First-principles data

diamond cubic Si [Fd-3m], vacancy of Si next to interstitial F, charge -1, spin 1, about C3v symmetry, nucleus: Si with 4 Si at 2.36 to 2.37 Å, 2.36 Å from the atom with the most spin, mean of 6 alike; PBEsol on HSE06 geometries (remark: rough, as it's sensitive to the k-mesh; the isotropic part lacks core polarization); ²⁹Si Fermi contact term -2.95 MHz; axial spin-dipolar term b of the ²⁹Si A-tensor (A∥ = a$_{iso}$ + 2b) -1.72 MHz